## (0001) face of wurtzite-structure ZnO after hydroxylation, carrying 5.6 OH bridges per nm², surface Zn atom (bonded to 3 O, and to Cl of the adsorbate; 1.3 Å below the adsorbate-free surface's top heavy atom) beside the adsorbed product of the step O-SnCl3* + H2O → O-SnCl2(OH)* + HCl (earlier: SnCl4 binds at O-H and loses Cl as HCl), surface concentration Γ = 0.92 nm⁻²
HSE06 ΔSCF on r2SCAN+rVV10 geometries results
remark: its lab check passed, but had no case like this; the slab has an unscreened polarization field; the slab's own field lowers the top's lines by roughly 0.2 eV against the substrate's; its calibration, in a metal, may not carry over; the product may have lower forms
binding energy Eb of the zinc 2p3/2 level with respect to the vacuum level of the surface without adsorbates (calibrated to one measured line): 1024.25 eV